DFT results

crystal & symmetry & case & method & result \\
\hline
MnFe5Co & Cm & +1% biaxial strain in the (100) plane & DFT-PBE & electronic DOS in a window of about ±0.2 eV centered on the Fermi energy 0.955 states/eV per atom; spin polarization around the Fermi energy 41.46 %; highest spin moment of any atom 2.463 μ_B; strain energy 2.794 meV atom⁻¹; half-trace of the in-plane stress tensor (compression negative) 3.578 GPa \\
Ti3Nb2N5 & R-3m & -3.6% biaxial strain in the (10-10) plane, other dimensions held & PW91 & electronic DOS in a window of about ±0.2 eV centered on the Fermi energy 0.371 states/eV per atom \\
La$_2$CdGe & Amm2 & - & DFT-r2SCAN & electronic DOS in a window of about ±0.2 eV centered on the Fermi energy 0.984 states/eV per atom; average band velocity magnitude at E$_F$ 1.999 10⁵ m/s \\
PbAl & R-3m & - & DFT-r2SCAN & electronic DOS in a window of about ±0.2 eV centered on the Fermi energy 0.451 states/eV per atom; average band velocity magnitude at E$_F$ 13.12 10⁵ m/s \\